Calculated properties

compound  space group  case  theory  remark  result
monoclinic AuPdSb2Sn6  C2  -  r²SCAN+SOC  doubtful  D(E) averaged from about 0.2 eV below to about 0.2 eV above EF 0.384 states/eV per atom
tetragonal LuSn2Zn(100) surface  P4/nmm  8.5 Å slab  r2SCAN  -  D(E) averaged from about 0.2 eV below to about 0.2 eV above EF 0.463 states/eV per atom
rhombohedral AuPt2Sr4(0001) surface  R-3m  8.5 Å slab  LDA  -  D(E) averaged from about 0.2 eV below to about 0.2 eV above EF 0.489 states/eV per atom
tetragonal PdPt5  P4/mmm  -  r²SCAN-L  -  D(E) averaged from about 0.2 eV below to about 0.2 eV above EF 1.874 states/eV per atom
CaRh2Al2  P4/nmm  (100) surface, 6.4 Å film  TASK  -  D(E) averaged from about 0.2 eV below to about 0.2 eV above EF 0.395 states/eV per atom
tetragonal IrTi2(100) surface  I4/mmm  7.6 Å slab  r2SCAN  -  D(E) averaged from about 0.2 eV below to about 0.2 eV above EF 0.929 states/eV per atom
tetragonal Co4Pt  I4/m  -  HSE06  -  D(E) averaged from about 0.2 eV below to about 0.2 eV above EF 0.235 states/eV per atom; DOS spin polarization near EF -15.96 %; largest local spin magnetic moment μ_spin 2.132 Bohr magnetons
CuLaRuY  -  slab cut parallel to the (110) plane, ~7 Å thick, outermost Cu replaced by Au  r2SCAN  -  D(E) averaged from about 0.2 eV below to about 0.2 eV above EF 0.615 states/eV per atom
trigonal AuBiCuIn(11-20) surface  P3m1  6.5 Å slab  LDA  -  D(E) averaged from about 0.2 eV below to about 0.2 eV above EF 0.554 states/eV per atom
Ag3ZnIn3  P63/mmc  (0001) surface, 8.9 Å film  PBEsol  doubtful  D(E) averaged from about 0.2 eV below to about 0.2 eV above EF 0.334 states/eV per atom
monoclinic B3W4(110) surface  C2/m  11.8 Å slab  HSE06  -  D(E) averaged from about 0.2 eV below to about 0.2 eV above EF 0.345 states/eV per atom
tetragonal Al5CoCu3Ni(110) surface  P4mm  8.2 Å slab  PBEsol  -  D(E) averaged from about 0.2 eV below to about 0.2 eV above EF 0.384 states/eV per atom; DOS spin polarization near EF -6.43 %; largest local spin magnetic moment μ_spin 0.361 Bohr magnetons
hexagonal Al3AuIr2Zr3(10-10) surface  P-62m  6.3 Å slab  HSE06  -  D(E) averaged from about 0.2 eV below to about 0.2 eV above EF 0.647 states/eV per atom
rhombohedral InMg2N  R-3m  -  TM  -  D(E) averaged from about 0.2 eV below to about 0.2 eV above EF 0.282 states/eV per atom
cubic RhSbY(110) surface  F-43m  4.6 Å slab  AM05  -  D(E) averaged from about 0.2 eV below to about 0.2 eV above EF 0.820 states/eV per atom
tetragonal Ag2BaZn2(100) surface  I4/mmm  7.1 Å slab  HSE06  doubtful  D(E) averaged from about 0.2 eV below to about 0.2 eV above EF 0.355 states/eV per atom
NbNi3  Pmmn  (001) surface, 4.5 Å film  r2SCAN  -  D(E) averaged from about 0.2 eV below to about 0.2 eV above EF 0.902 states/eV per atom
hexagonal RhYZn  P-62m  -  r²SCAN+rVV10  -  D(E) averaged from about 0.2 eV below to about 0.2 eV above EF 0.490 states/eV per atom
Cu2LaSi2Y  -  slab cut parallel to the (11-20) plane, about 8 Å thick, orientation given in the ordered crystal's axes, with nickel in place of the outermost copper  HSE06  -  D(E) averaged from about 0.2 eV below to about 0.2 eV above EF 0.278 states/eV per atom
tetragonal Mn2NbV  P4/mmm  -  LDA  -  D(E) averaged from about 0.2 eV below to about 0.2 eV above EF 0.418 states/eV per atom
Ag3ZnIn8  -  (111) film, about 11 Å thick, with Sn for the outermost In  SG4  -  D(E) averaged from about 0.2 eV below to about 0.2 eV above EF 0.474 states/eV per atom
cubic AlCoIrMn  F-43m  -  LDA  -  D(E) averaged from about 0.2 eV below to about 0.2 eV above EF 0.548 states/eV per atom; ⟨vF⟩ 1.556 10⁵ m/s; DOS spin polarization near EF 94.57 %; largest local spin magnetic moment μ_spin 2.808 Bohr magnetons
orthorhombic Co4NiRu  Amm2  -  vdW-DF2  -  D(E) averaged from about 0.2 eV below to about 0.2 eV above EF 1.259 states/eV per atom; DOS spin polarization near EF -17.51 %; largest local spin magnetic moment μ_spin 1.641 Bohr magnetons
Co3Cu4  R3m  (11-20) surface, 3.7 Å film  PBEsol  -  D(E) averaged from about 0.2 eV below to about 0.2 eV above EF 0.794 states/eV per atom; largest local spin magnetic moment μ_spin 1.904 Bohr magnetons